Computed values

Q: What does r2SCAN+rVV10 give for AgPtSb₆ in C2/m, #12?
A: The calculated Eg^SOC is 0.00 eV.

Q: What does r2SCAN+rVV10 give for LaPI in C2/m, #12?
A: The hole DOS mass mdh is 2.7 mₑ, the valence-band effective DOS at 300 K is 1.1e+20 cm^-3 and the energy separation between the two highest valence bands is 0.16 eV.